Q: What does r²SCAN with HSE06 band edges give for a B self-interstitial in Na2BeB2O5 (C2/c) (under the most favorable growth conditions for the defect) (remark: further charges may be stable)?
A: The formation energy at the VBM for charge state +3 is -6.72 eV, the formation energy at the VBM for charge state +1 is -0.27 eV, the formation energy at the VBM for charge state 0 is 4.36 eV, the formation energy at the VBM for charge state -1 is 9.31 eV and the formation energy at the VBM for charge state -2 is 16.36 eV.